Simulation summary

Ba2BiSbO6 (C2/m, monoclinic)
functional: r²SCAN
excess enthalpy over a mechanical mixture of C2/m BaBiO3 and C2/m BaSbO3: -141.3 meV/atom